Calculated properties

Within r2SCAN+rVV10, YCuMnGe2 [I-4m2] (+1.5% uniaxial strain along [110], other dimensions held) is found to have an electronic DOS in a window of about ±0.2 eV centered on the Fermi energy of 0.398 states/eV per atom, a spin polarization ratio near the Fermi energy of -36.13 %, a highest spin magnetic moment among all atomic sites of 3.651 Bohr magnetons, a strain energy per atom of 2.020 meV per atom and an applied uniaxial stress (σ > 0 for tension) of 2.460 GPa.

LuZrPSe [R3m] (on the lattice of ScZrPSe) was studied in HISS, where its electronic DOS in a window of about ±0.2 eV centered on the Fermi energy equals 0.185 states/eV per atom and its average electron speed at the Fermi level equals 4.469 10⁵ m/s.

Within mBEEF, BaNiCu₂ [R-3m, rhombohedral] is found to have an electronic DOS in a window of about ±0.2 eV centered on the Fermi energy of 0.533 states/eV per atom and an average electron speed at the Fermi level of 4.915 10⁵ m/s.

CaGa₆ [P4/mmm, tetragonal] was studied in r²SCAN, where its electronic DOS in a window of about ±0.2 eV centered on the Fermi energy equals 0.284 states/eV per atom.